DFT results

O3 Sn1 Ta1 (C2) by r2SCAN (remark: without LO-TO splitting) => highest Γ-point phonon frequency 794 1/cm
Al1 Ga1 In1 Sb3 (Imm2), 600 K by r2SCAN+rVV10 => cubic force at classical thermal amplitudes (% of harmonic) 25, Γ$_{4ph}$ as a percentage of Γ$_{total}$ for heat-carrying phonons 29, percentage of lattice thermal conductivity from wave-like tunnelling 1